Computed values

According to r2SCAN+rVV10, the etch step (*O)2SiF2 + H2O(g) + H2O(g) → (*O)SiF2(OH) + *OH + H2O(g) (H2O breaking the Si-O back bond, with a second H2O as the proton's relay; once the site has reacted with 1 HF) on low-cristobalite SiO$_{2}$(101) carrying 4.9 single silanol (≡Si–OH) sites per nm² (simulation cell of 1.63 nm²) (remark: not checked against measurements) has a co-adsorption energy of the two reactant molecules (negative if bound) of -1.44 eV, a ΔE$_{rxn}$ with reactants and products at infinite separation of -0.26 eV, a reaction energy E$_{rxn}$ (separated reactants to separated products, best of the sites sampled) of -0.33 eV, an energy of reaction from infinitely separated reactants to surface-bound products prior to desorption of -0.88 eV and an E$_{des}$ of the gaseous product of 0.62 eV.
According to r2SCAN+rVV10, the etch step (*Ge)(*GeH)2GeH + H2O(g) + H2O(g) → (*GeH)2GeH(OH) + *GeH + H2O(g) (H2O breaking the Ge-Ge back bond, with a second H2O as the proton's relay) on Ge(110):H (1 H per top Ge) (simulation cell of 1.36 nm²) (remark: not checked against measurements) has a co-adsorption energy of the two reactant molecules (negative if bound) of -0.54 eV, a ΔE$_{rxn}$ with reactants and products at infinite separation of 0.57 eV, a reaction energy E$_{rxn}$ (separated reactants to separated products, best of the sites sampled) of 0.52 eV, an energy of reaction from infinitely separated reactants to surface-bound products prior to desorption of 0.46 eV and an E$_{des}$ of the gaseous product of 0.11 eV.
At the HSE06-D3(BJ)//r2SCAN+rVV10 level, the etch step (*N)2(*NH)HfF + HF(g) + H2O(g) → (*N)2HfF2···*NH2 + H2O(g) (HF adding across the Hf-N back bond (to *NH), with H2O as the proton's relay; Hf in place of the reacting Si atom; the site also has a dative bond to *NH) on β-Si$_{3}$N$_{4}$(0001) surface with 6.0 NH$_{2}$ groups and 6.0 NH groups per nm² (simulation cell of 1.50 nm²) (remark: not checked against measurements) shows a co-adsorption energy of the two reactant molecules (negative if bound) of -1.16 eV, a ΔE$_{rxn}$ with reactants and products at infinite separation of -1.52 eV, an energy of reaction from infinitely separated reactants to surface-bound products prior to desorption of -1.88 eV and an E$_{des}$ of the gaseous product of 0.36 eV.
At the HSE06-D3(BJ)//r2SCAN+rVV10 with a ωB97M-V cluster correction level, the etch step (*Si)GeH(OH)2 + HF(g) + H2O(g) → *SiH + GeHF(OH)2(g) + H2O(g) (HF breaking the last Ge-Si back bond, with H2O as the proton's relay) on Si(111):H (1 H per top Si) (simulation cell of 1.15 nm²) (remark: not checked against measurements) shows a co-adsorption energy of the two reactant molecules (negative if bound) of -1.01 eV, a ΔE$_{rxn}$ with reactants and products at infinite separation of -0.20 eV, an energy of reaction from infinitely separated reactants to surface-bound products prior to desorption of -0.91 eV and an E(both gaseous products desorbed) − E(both adsorbed) of 0.71 eV.